We ran LDA on LaB4C4 (P-6m2, #187) ((0001) in-plane biaxial strain of +1.2%) and found that its atomic volume is 13 Å³/atom.
When YAgSSe (P21, #4) is calculated with PBEsol, the atomic volume is 22 Å³/atom.
We ran PBEsol on ScMnSe3 (Pnma, #62) and found that its atomic volume is 20 Å³/atom.
We ran N12 on SrRhIrGe2 (I-4m2, #119) ((110) in-plane biaxial strain of +1.5%) and found that its atomic volume is 19 Å³/atom.